zincite (OZn), complex formed by an interstitial Li atom and Zn-site Cu (Li_i–Cu_Zn), spin-1/2 center with charge +1 and roughly C1 symmetry by PBEsol on HSE06 geometries -> spin population summed over all Cu atoms 0.54 electrons, spin population summed over all Li atoms 0.00 electrons, spin population summed over all O atoms 0.41 electrons, spin population summed over all Zn atoms 0.06 electrons